Task: estimate the optB88-vdW result for trigonal PbTa5C3Ge3 in P3m1 (remark: doubtful: it includes the strain energy of another functional's geometry).
Answer: formation energy 0.13 eV/atom

Task: estimate the r²SCAN+rVV10 result for trigonal Hf2MoSe3Te3 in P3m1.
Answer: formation energy -0.95 eV/atom

Task: estimate the rev-vdW-DF2 result for tetragonal calcium iridium indium germanide Ca2Ir4InGe3 in P-4m2 (remark: doubtful: it includes the strain energy of another functional's geometry).
Answer: formation energy -0.54 eV/atom

Q: What does LDA give for tetragonal Nb4MoGa intermetallic in P4/mcc (remark: doubtful: it includes the strain energy of another functional's geometry)?
A: The formation energy is 0.12 eV/atom.

Task: estimate the r²SCAN result for orthorhombic yttrium gold tin sulfide YAuSnS3 in Cmcm.
Answer: formation energy -1.18 eV/atom

Task: estimate the PBEsol result for tetragonal MnFeCo6Ga4 intermetallic in I4/mmm.
Answer: formation energy -0.24 eV/atom

Q: What does RPA@r²SCAN give for cubic Ca2Pt intermetallic in Fm-3m (remark: doubtful: it includes the strain energy of another functional's geometry)?
A: The formation energy is -0.69 eV/atom.

Task: estimate the r²SCAN result for Ba3Cu in Cmmm.
Answer: formation energy 0.09 eV/atom